HSE06 hybrid DFT gives a Sn-for-In substitution complexed with a native O interstitial in bixbyite In2O3 (charge 0, spin 1/2, on the In site with 6 O at a mean 2.19 Å, about C1 symmetry, nucleus: In with 6 O at 2.11 to 2.22 Å, 2.11 Å from the atom with the most spin) (remark: this charge is never the stable one) a quadrupolar coupling constant CQ of ¹¹⁵In of 193 MHz, an electric field gradient asymmetry parameter of 0.28, a N↑ − N↓ in the atom's Voronoi cell of -0.007 electrons, a local s-channel spin population (PAW-sphere projection) of -0.003 electrons and a p-projected spin magnetization within the atom's PAW sphere of -0.005 electrons.

r2SCAN meta-GGA predicts that an O atom (bonded to 3 Ga; 3.80 Å from the defect) at an O vacancy (charge 0; the missing O was bonded to 3 Ga; nearest metals Ga at 1.6 Å, Ga at 1.7 Å, Ga at 2.1 Å, Zn at 2.8 Å and Ga at 3.0 Å) in amorphous ternary oxide containing gallium and zinc in a mole ratio of 5 to 1 (remark: such values missed their lab check; a learned potential made the glass) has a ¹⁷O quadrupole coupling C_Q (eQV_zz/h) of 5.24 MHz and a quadrupolar asymmetry parameter ηQ of 0.85.

DFT (PBEsol) gives the band of the bend of OH bonded to three Y (the higher in wavenumber of 2 such; one mode per cell) at the reacting site before the step O-H* + SiMe3(NMe2) → O-SiMe3* + HNMe2 on hydroxylated bixbyite Y2O3(111), with 3.1 bridging OH per nm² (1.9 nm² cell) (remark: not checked against measurements) an IR intensity per cell with the field normal to the surface of 0.4 km/mol.

harmonic transition-state theory on RPBE//rev-vdW-DF2 gives the reaction SiH2Cl2* → SiHCl2* + H* on Si-terminated C54-TiSi2(111) precovered with 15.4 F per nm² (1.36 nm² cell) (remark: the layer has a lower arrangement that the search missed; the surface itself rearranges; counts from the reactant's rearranged layer; may include a further rebuilding of the surface; may be too fast, as any rise to the separated fragments isn't counted) a log10 of the reactive sticking coefficient at 300 °C, neglecting site blocking by the layer of -24.5.